At the DFT-r2SCAN level, CaGdCuSeS₂ (space group Cmcm) shows an atomic volume of 22 Å^3/atom.